Calculated properties

When the (110) surface of LiCuIn2Te4 (space group I-4) is calculated with r2SCAN+rVV10, the semilocal EA is 3.91 eV and the semilocal ionisation potential IP = E_vac − EV is 5.17 eV. We ran r2SCAN+rVV10 on the (110) surface of Ga2SiS (space group I-42d) and found that its semilocal EA is 3.74 eV and its semilocal ionisation potential IP = E_vac − EV is 5.42 eV.